Calculated properties

We ran r²SCAN+rVV10 on the band of the symmetric Hf-Cl stretch of Cl bonded to Hf (mixed with the motion of the slab's own bonds; one mode per cell) at the reacting site after the step O-H* + O-HfCl3* → (O)2HfCl2* + HCl (earlier: HfCl4 binds at O-H and loses Cl as HCl) on fully passivated Si(100)-2×1 with one OH on each dimer atom along one side of the row and one H on each along the other (in-plane cell area of 1.2 nm²) (remark: the product may have lower forms; less sure, as it couples to atoms that were held) and found that its portion of the band attributable to the stated motion is 74 %.